We ran MACE-MPA-0 (machine-learned potential) on RuNb (space group P6̄m2) (lattice parameters set to MoRu values) and found that its frequency of the lowest Γ-point optical mode (negative values denote imaginary frequencies) is 79.72 cm^-1. We ran DFT-PBEsol on WZ indium phosphide (at p = 1 GPa) and found that its frequency of the lowest Γ-point optical mode (negative values denote imaginary frequencies) is 48.79 cm^-1. We ran GFN1-xTB (tight binding) on MoSSe (space group P6̄m2) (+0.75% equibiaxial strain in (0001)) (remark: doubtful: it relaxed to a cell whose proportions differ from the given one's by over 8%) and found that its frequency of the lowest Γ-point optical mode (negative values denote imaginary frequencies) is 17.32 cm^-1. We ran DFT (LDA) on a sheet of WSSe and found that its frequency of the lowest Γ-point optical mode (negative values denote imaginary frequencies) is 198.3 cm^-1.